With PBEsol, we obtain for RbRhSe2 in #166 a mass per unit volume of 6.151 g/cc, an avg. NN distance rNN of 2.715 Å, a cell parameter a of 3.873 Å, a lattice constant c of 21.59 Å and an average nearest-neighbor distance at the 6-coordinate Rb site of 3.316 Å.
Calculations on MgLuAg2 in P4/mmm with r2SCAN yield a mass per unit volume of 8.510 g/cc, an avg. NN distance rNN of 2.944 Å, a cell parameter a of 3.434 Å, a lattice constant c of 6.866 Å and an average nearest-neighbor distance at the 14-coordinate Lu site of 3.207 Å.